DFT results

Compound, Space group, Method, Bare intraband plasma frequency ħω_p [eV], Minimum Drude plasma frequency over polarization directions [eV], Energy of the lowest plasmon mode [eV], Localized surface plasmon resonance quality factor −ε1/ε2 at 633 nm, Solar absorptivity of the opaque material [%], Fraction of daylight transmitted by a 10-nm-thick film [%]
orthorhombic NiPd3P2, #72, r2SCAN, 4.05, 3.44, 17.79, 0.10, 44, 38